DFT results

Formula  Symmetry  System  Functional  Remark  Result  experiment
hexagonal AlNb4C3  P6_3/mmc  Co at the Al position (CoAl), Co doping level: 16.7%  r2SCAN  -  electronic density of states near the Fermi level (within about 0.4 eV) 0.291 states/eV per atom; spin polarisation of the electronic states near the Fermi level -16.13 %; net magnetic moment of the simulation cell (spin only) 2.076 μB; maximum spin magnetic moment on a single atom 2.077 μB  -
tetragonal MoW2VSi8  P4/mmm  neutral Si antisite on the Mo site (Si_Mo), 48-atom supercell  PBEsol  -  electronic density of states near the Fermi level (within about 0.4 eV) 0.270 states/eV per atom  -
tetragonal RuSrPF  P4/nmm  -  r2SCAN  -  theoretical Eg 0.00 eV  -
CuAuRb2Te2  -  (100)-oriented slab, thickness t ≈ 8 Å (ordered-cell indices), Tl substitution at the outermost Rb sites  PBEsol  -  absorptance of the freestanding film at 589 nm 9.768 %; absorptance of the freestanding film at 193 nm 7.282 %  -
trigonal PuRb2Cl6  P-3m1  Bi at the Pu position (BiPu), Bi doping level: 25%  PBEsol+U  doubtful: the moment doesn't fit the electron count, so bands are partly filled on this k-mesh  net magnetic moment of the simulation cell (spin only) 12.49 μB; maximum spin magnetic moment on a single atom 3.972 μB  -
Li2PtF6  P42/mnm  (100) surface, 7.0 Å film  HISS  doubtful: it includes the strain energy of another functional's geometry  γ_surf 1.32 J/m^2  -
monoclinic BiSb3Te6  P2_1/m  -  PBEsol  -  VRH shear modulus G 7.23 GPa; modulus of elasticity (Hill average) 19.93 GPa; Poisson's ratio (Voigt–Reuss–Hill average) 0.379; polycrystalline longitudinal elastic wave velocity vl 2.350 km/s; transverse wave speed cT in a polycrystalline solid 1.039 km/s  Bi0.5Sb1.5Te3 (alloy, R-3m): shear modulus = 21.1 GPa (initial sample before powdering, 4 mass% excess Te, ultrasonic), Young's modulus = 51 GPa (polycrystal, melt spun, plasma activated sintered, pulse-echo), Poisson's ratio = 0.292 (initial sample before powdering, 4 mass% excess Te, ultrasonic)
Mg2GeO4  Fddd  (001) surface, 13.5 Å film  rigid-ion Morse (force field)  -  γ_surf 1.25 J/m^2  -